monoclinic VGaTe4 [P2/m]
functional: r2SCAN+D3(BJ)
DOS within ~0.4 eV of EF: 0.439 states/eV per atom
largest single-site spin moment (m_max): 1.678 μ_B

trigonal TaSiC2 [P3m1], +1% biaxial strain in the (10-10) plane, other dimensions held
functional: DFT-PBE
DOS within ~0.4 eV of EF: 0.328 states/eV per atom
E_strain: 3.236 meV atom⁻¹
average in-plane stress (σxx + σyy)/2 (tensile > 0): 4.733 GPa

trigonal Al2Zr4CO [P-3m1]
functional: optB88-vdW
DOS within ~0.4 eV of EF: 0.456 states/eV per atom

orthorhombic VHfN2 [Ama2]
functional: DFT-r2SCAN
DOS within ~0.4 eV of EF: 0.348 states/eV per atom
spin polarization P close to the Fermi level: -11.36 %
largest single-site spin moment (m_max): 1.009 μ_B